{"formula": "Ca3Fe2CuO6", "sg": "C2/m", "xc": "MS-B86bl", "remark": "doubtful: it includes the strain energy of another functional's geometry", "alloy formation enthalpy from the P4/mmm parent compounds CaCuO2 and CaFeO2 [meV/atom]": -44.81}
{"formula": "Ca3FeCu2O6 (calcium iron copper oxide)", "sg": "C2/m", "xc": "DFT-LDA", "remark": "doubtful: it includes the strain energy of another functional's geometry", "alloy formation enthalpy from the P4/mmm parent compounds CaCuO2 and CaFeO2 [meV/atom]": -19.49}